Computed values

According to DFT-PBEsol, a single Ti atom adsorbed on the Cu(111) surface at a biaxial tensile strain of 1.5% (remark: the same calculation in r2SCAN+rVV10 missed its lab check on metal adatoms) has a ΔE_ads from the free atom (negative = exothermic) of -3.868 eV.

According to ωB97M-V//ωB97X-D3(BJ), gaseous P(NH2)2 (name: diamidophosphorus) has a P 3p AO contribution to the excess-electron MO (optimized anion) of 93 %, a H 1s AO contribution to the excess-electron MO (optimized anion) of 5 % and an RMS radius of the excess-electron orbital in the relaxed anion of 1.7 Å.

According to B2GP-PLYP-D3(BJ)//ωB97X-D3(BJ), the gas-phase dissociative electron attachment e⁻ + As(vinyl)2 → As(vinyl) + C2H3⁻ (remark: not checked against measurements) has a thermodynamic threshold energy at 0 K of 2.45 eV.

According to DFT-HSE06, the V_N-C_N associate in wurtzite AlN (in its lowest form at each charge) (remark: not checked against measurements) has a (0/+1) thermodynamic transition level above the valence band edge of 1.45 eV, a pressure coefficient of the (+1/0) transition level relative to the valence band maximum of -21 meV/GPa and a shift per unit pressure of the (+1/0) trap depth measured from the conduction band edge, EC − ET of 65 meV/GPa.

At the harmonic transition-state theory on optB88-vdW//rev-vdW-DF2 level, the reaction Ru(EtCp)2* → Ru(EtCp)* + (EtCp)* on Ru(10-15) (remark: the same calculation in rev-vdW-DF2 missed its lab check on barriers) shows a log10(kf/s⁻¹) at 200 °C of 12.5, a log10(kf/s⁻¹) at 300 °C of 12.5, a log10(kf/s⁻¹) at 400 °C of 12.5, a base-10 logarithm of the per-site reverse rate constant in s⁻¹ at 300 °C and unit coverages of -7.3 and a log10 of the fraction of gas-phase collisions with the surface that lead to reaction at 300 °C of 0.0.

At the r2SCAN+rVV10 level, NMe3 adsorbed on bare monoclinic WO3(001) (coverage 0.92 per nm², intact) shows an adsorption energy (negative if bound) of -1.16 eV.

At the RPBE//PBE0-D3(BJ) level, the gas-phase reaction CH2CNH → CH2CN + H shows a ΔH_298K of reaction of 283.4 kJ/mol.

At the r2SCAN+rVV10 level, sulfur ad-atom on a free-standing single sheet of hexagonal BN (remark: the conduction band edge is a weakly bound state; such values missed their lab check) shows a (-1/0) thermodynamic transition level below the conduction band edge of 2.15 eV.

According to DFT-PBEsol, zinc blende AlN with Dy on 4.17% of the cation sites (stress-free, one quasi-random Al46Dy2N48 cell) (remark: not checked against measurements) has a lattice parameter a of 4.412 Å.

At the r2SCAN+rVV10 level, SiH(NMe2)3 adsorbed on bare monoclinic HfO2(-111) (coverage 0.76 per nm², intact) (remark: not checked against measurements) shows an adsorption energy (negative if bound) of -2.04 eV.

At the HSE06 ΔSCF on r2SCAN+rVV10 geometries level, a C atom (in C9H24N3Zr; bonded to 2 H, N and C; one of 3 alike) of the adsorbed product of the step O-H* + Zr(NEtMe)4 → O-Zr(NEtMe)3* + HNEtMe on ZrO₂(1̄11) (monoclinic, hydroxylated, bridging OH at 4.5 nm⁻²) (coverage 0.75 per nm²) (remark: not checked against measurements; the product may have lower forms) shows a core-level C 1s binding-energy shift (relative to C bonded to 2 H, N and C in gaseous Zr(NEtMe)4) of -0.62 eV.

At the DFT-HSE06 level, W_Si in 4H-SiC (4H polytype, charge +1, spin 1/2, on the quasi-cubic site of Si, about Cs symmetry, nucleus: Si with 4 C at 1.87 to 1.90 Å, 3.14 Å from the atom with the most spin, mean of 2 alike) (remark: the isotropic part lacks core polarization) shows a ²⁹Si A-tensor principal component of least magnitude of -15.0 MHz, a median-magnitude eigenvalue of A(²⁹Si) of -15.5 MHz and a ²⁹Si A-tensor eigenvalue of greatest magnitude of -19.2 MHz.

At the r2SCAN+rVV10 level, the reaction Si-H + H2 → Si-H + H2 of one molecule with one Si-H bond in a-Si:H with C_H = 10 at.% (simulation cell: H₁₂Si₁₀₈) (at one 1.5 Å bond picked for a low transition state, with the attacked Si bonded to 1 H and 3 Si, and the leaving H to 1 Si) (remark: this method missed its lab check on reaction energies; a learned potential made the glass; some cells of the glass have a lower form; an exchange, so it measures only a rearrangement of the glass) shows an energy change on reaction (starting from the free gas and the empty glass, by-product lost to the gas phase, negative if energetically favoured) of 0.00 eV.

According to ωB97M-V//r2SCAN+rVV10, SiH2I2 adsorbed on bare Si0.5Ge0.5(100), with buckled dimers (p(2×2)) (coverage 0.82 per nm², intact) (remark: the same calculation in r2SCAN+rVV10 missed its lab check; one random arrangement of the alloy; at best metastable, as a reacted form is lower in r2SCAN+rVV10) has an adsorption energy (negative if bound) of -0.92 eV.

At the HSE06 on r2SCAN geometries level, an In atom (bonded to 5 O at 2.04 to 2.26 Å) in In-Ga-Zn oxide (amorphous, 2:1:2 metal atomic ratio) (defect-free, quenched sample 3) (remark: such values missed their lab check, which had only other elements; a learned potential made the glass) shows a ¹¹⁵In quadrupolar coupling constant C_Q of 320 MHz.

According to ωB97M-V//ωB97X-D3(BJ), the SiH₃CH⁺ (rearranged) + H + 2e⁻ channel in the electron ionization of gas-phase CH₂SiH₃ (parent molecule: silylmethyl radical) (remark: not checked against measurements) has a thermodynamic threshold energy at 0 K of 10.99 eV.